First-principles data

We ran ωB97M-V//ωB97X-D3(BJ) on the gas-phase dissociative electron attachment e⁻ + Zn(OH)(iPr-amd) → Zn(iPr-amd)⁻ + OH (iPr-amd: N,N'-diisopropylacetamidinato) (remark: not checked against measurements) and found that its thermochemical reaction threshold ΔE(0 K) is 3.28 eV. When the gas-phase dissociative electron attachment e⁻ + TiCl(OMe)3 → Ti(OMe)3 + Cl⁻ is calculated with r2SCAN-D4//ωB97X-D3(BJ) (remark: not checked against measurements), the thermochemical reaction threshold ΔE(0 K) is 0.99 eV.